Calculated properties

crystal	symmetry	case	theory	remark	result
bond scission of adsorbed CH3CCHC(C)O that gives CH3CCHCC* and O* on molybdenum (321)	-	-	optB88-vdW//rev-vdW-DF2	the same calculation in rev-vdW-DF2 missed its lab check	ETS − EIS, with the adsorbed reactant as initial state 0.59 eV
dissociative electron capture by gaseous WSCl4 to give WCl4 + S⁻	-	-	PBE0-D3(BJ)//ωB97X-D3(BJ)	not checked against measurements	thermodynamic threshold (T = 0 K) 1.93 eV
wurtzite GaN with La on 8.33% of the cation sites	-	(0001) film at -2% biaxial strain, one quasi-random Ga44La4N48 cell	DFT (PBEsol)	not checked against measurements	k_t² 1.1 %
NaTl-type LiZn	-	single-crystalline, specularity parameter p = 0, average over crystal orientations	r2SCAN + a Boltzmann size-effect model	not checked against measurements; its bulk resistivity comes from a calculation that missed its lab check	resistivity of a 5 nm wide square wire at 295 K 23.6 uOhm cm; resistivity of a 10 nm wide square wire at 295 K 15.3 uOhm cm; resistivity of a 20 nm wide square wire at 295 K 11.1 uOhm cm; resistivity of a 50 nm wide square wire at 295 K 8.71 uOhm cm
bare W(110)	-	Mo(CO)6 adsorbed on a full inhibitor layer of butanal (bound by butanal → C4H7O* + ½ H2; 4.0 per nm²), 1.48 nm² cell	transition-state theory on optB88-vdW//r2SCAN+rVV10	not checked against measurements; with estimated vibrations	base-10 logarithm of the rate constant for desorption of the intact molecule in s⁻¹ at 150 °C 11.5; base-10 logarithm of the rate constant for desorption of the intact molecule in s⁻¹ at 250 °C 12.5; base-10 logarithm of the rate constant for desorption of the intact molecule in s⁻¹ at 350 °C 13.1
otherwise H-covered Si(110)	-	band of the wag of SiH2 bonded to two Si (one mode per cell) at the reacting site after the step Si2H6(g) → Si2H5* + H* (at two bonded surface atoms (bare Si and bare Si)), 1.3 nm² cell	r2SCAN+rVV10	the product may have lower forms	participation of the named motion in the band 74 %
elementary step *Si2H6 + *Cl → *SiH3SiH2 + *HCl on the Si-terminated (011) surface of IrSi (b < a < c setting)	-	-	rev-vdW-DF2	not checked against measurements; an adsorbate has partly split	ΔE_rxn (species adsorbed separately) -0.66 eV
amorphous SiO2 on amorphous InGaZnO4	-	mean line of the regular Zn atoms inside the amorphous InGaZnO4 in a stack	HSE06 ΔSCF	one small model of the interface	EB(Zn 2p3/2) with respect to the VBM of a-InGaZnO4, calibrated with a single experimental peak 1019.20 eV
gaseous Ti(OiPr)2	-	name: diisopropoxotitanium	ωB97X-D3(BJ)	-	energy of zero-point vibrations 5.358 eV
the product complex of the gas-phase reaction Si(OCH3)3(CH2CH2CH3) + Si(O)(OSiH3)3 → Si(OCH2)(OCH3)2(CH2CH2CH3) + Si(OH)(OSiH3)3	-	doublet; second reactant: a molecular model of a non-bridging oxygen, which is an Si-O radical; surface modeled: silica	r2SCAN-D4//ωB97X-D3(BJ)	not checked against measurements	298 K enthalpy referenced to the isolated reactants -150.4 kJ mol⁻¹
hydrogenated amorphous silicon nitride (SiN:H) with 20% H (modelled as Si44N62H26)	-	one triplet O2 molecule, at one cell's lowest site, centred 2.2 Å from the nearest atom of the undisturbed glass, closest contact O to H 2.39 Å, at rest	r2SCAN+rVV10	the glass is a bond-switching model; the search can miss sites where the gas takes an electron or reacts	harmonic vibrational frequency of the guest's highest mode with the glass atoms frozen 1590 1/cm; 2nd highest harmonic frequency of the guest (host atoms fixed) 170 1/cm; 3rd highest harmonic frequency from the guest-only partial Hessian 150 1/cm; 4th highest harmonic normal-mode frequency of the gas species with the glass network fixed 130 1/cm; 5th highest harmonic normal-mode frequency of the gas species with the glass network fixed 100 1/cm; 6th highest harmonic normal-mode frequency of the gas species with the glass network fixed 50 1/cm
zinc-blende cadmium(II) sulfide	F-43m	P_Cd	r2SCAN with HSE06 band edges	an unsure finite-size correction	0–0 transition energy for electron capture starting from charge state +3 1.10 eV; relaxation energy E_rel (electron capture, initial charge +3) 0.67 eV; mean phonon energy ħω for electron capture at q = +3 21 meV; lower limit on the Huang–Rhys factor for electron capture by a center of charge +3 32.4; classical barrier for nonradiative electron capture in the +3 charge state 0.07 eV
a free-standing (011) film of 8 cation layers cut from polar orthorhombic (Pca21) Hf0.5Zr0.5O2	-	polar axis c, Hf and Zr in alternate planes, with 3 NH3 taken up on each face per 37 Å² cell	r2SCAN+rVV10	not checked against measurements	expansion (+) or contraction (−) of the 1–2 cation layer spacing relative to bulk (numbering starts at the face the polarization points toward) -15.4 %; expansion (+) or contraction (−) of the 2–3 cation layer spacing relative to bulk (numbering starts at the face the polarization points toward) 8.6 %; expansion (+) or contraction (−) of the 3–4 cation layer spacing relative to bulk (numbering starts at the face the polarization points toward) -2.6 %; expansion (+) or contraction (−) of the 4–5 cation layer spacing relative to bulk (numbering starts at the face the polarization points toward) 4.0 %; expansion (+) or contraction (−) of the 5–6 cation layer spacing relative to bulk (numbering starts at the face the polarization points toward) -2.7 %; expansion (+) or contraction (−) of the 6–7 cation layer spacing relative to bulk (numbering starts at the face the polarization points toward) 3.2 %
gaseous Al(SiH3)⁻	-	doublet, anion of: (silyl)aluminium	ωB97X-D3(BJ)	-	energy of zero-point vibrations 0.610 eV; lowest normal-mode frequency (harmonic) 264 1/cm; highest normal-mode frequency (harmonic) 2057 1/cm
titanium disilicide (TiSi2)	Fddd	(111)-oriented surface, structure type C54, axis order: b < a < c, slab: 18.6 Å, surface cell: 1×1, relaxed, layer spacing at cleavage plane: 0.28 Å, termination: Si on each face, site: Ti, depth below topmost atom: 1.72 Å	r2SCAN meta-GGA	-	atomic displacement along the outward surface normal from the bulk-truncated position 0.15 Å; lateral displacement relative to the bulk-terminated position 0.03 Å; Bader effective charge Q 1.26 e; minimum Ti-Si distance 2.593 Å
amorphous Al2O3 with 7.2 OH per nm²	-	reaction O-[C4H12NSi]* + Mo(NMe2)4 → O-Mo(NMe2)3* + [C4H12NSi]NMe2 (Mo(NMe2)4 = tetrakis(dimethylamido)molybdenum) at a full inhibitor layer of bis(dimethylamino)dimethylsilane (bound by SiMe2(NMe2)2 + H* → SiC4H12N* + C2H7N; 1.8 per nm²), 1.11 nm² cell	r2SCAN+rVV10	not checked against measurements; one patch of a glass that a learned potential made; the slab has a lower form	ΔE_rxn (separated reactants → separated products) 0.91 eV
organosilicate glass (SiCOH) with one methyl group to each Si (modelled as Si22C22O33H66)	-	one NH3 molecule, at one cell's bottleneck, centred 2.1 Å from the nearest atom of the undisturbed glass, closest contact H to H 2.14 Å, at the transition state	r2SCAN+rVV10	the glass is a bond-switching model; the gas only turns or shifts at the saddle; one of the path's saddles is unconfirmed, so the barrier may be too low; a lower path may be missing	net Bader charge on the molecule 0.02 e; maximum intramolecular bond distance 1.019 Å; maximum host-atom displacement 1.80 Å; energy cost of deforming the glass 0.28 eV
amorphous In-Ga-Zn oxide (In:Ga:Zn = 1:1:4)	-	Zn atom (bonded to 4 O at 1.91 to 2.06 Å), defect-free, quenched sample 2	r2SCAN meta-GGA	such values missed their lab check; a learned potential made the glass	zinc-67 quadrupolar coupling C_Q 22.9 MHz; electric field gradient asymmetry parameter 0.77
oxygen vacancy near the a-La2O3/a-SiO2 interface	-	1.8 Å into the amorphous La2O3 from interface 1, total charge 0, reaction: the O vacancy + H2 → 2 H on its cations	HISS	one path at one site in one model; a lower spin state wasn't relaxed; not checked against measurements	forward barrier height 0.22 eV
tungsten at the coincidence-lattice interface between Ru(0001) and the N-terminated (0001) face of WC-type TaN	-	most open Ru site, solute density 1/1.01 nm⁻², coincidence cell 16:13, twist 13.9°, ε(TaN) = 2.2%, 2.2%	r2SCAN meta-GGA	not checked against measurements; an idealized interface, with no sites tried inside the TaN	segregation energy relative to a substitutional site in bulk Ru (negative = favorable segregation) -0.29 eV
platinum (Pt)	-	V_Pt	DFT (PBEsol)	this method missed its lab check	principal value of the isotropic elastic dipole tensor, P (positive = expansive) -11.9 eV
amorphous Si3N4 with 4.3 NH2 and 4.3 NH per nm²	-	inhibitor layer of pivalic acid (bound by tBuCOOH + NH2* → C5H9O2* + NH3), 1.16 nm² cell, 0.9 molecules per nm²	r2SCAN+rVV10	one patch of a glass that a learned potential made; the slab has a lower form	van der Waals surface coverage 0.26; diameter of the largest gap in the layer 8.4 Å; ⟨z_top⟩ of the adsorbed molecules relative to the surface 3.8 Å
clean InP(110)	-	surface P atom (bonded to 3 In, and to Mo of the adsorbate; 0.4 Å below the adsorbate-free surface's top heavy atom) beside the adsorbed product of the step MoO2Cl2 → MoO2Cl* + Cl*, adsorbed at an areal density of 0.68/nm²	PBEsol ΔSCF on r2SCAN+rVV10 geometries	its lab check passed, but had no case like this; the product may have lower forms	EB(P 2p3/2) (adsorbate-free surface E_vac = 0, calibrated to one experimental line) 134.07 eV; ΔEB(P 2p3/2) relative to the substrate line 0.56 eV
delta-AuSn	P6_3/mmc	r2SCAN-optimized geometry	r2SCAN+SOC	-	G/A (ballistic) across (0001) 0.637 ×10¹⁵ S/m²; G/A (ballistic) across (10-10) 0.681 ×10¹⁵ S/m²; G/A (ballistic) across (11-20) 0.693 ×10¹⁵ S/m²; G/A (ballistic) across (10-11) 0.651 ×10¹⁵ S/m²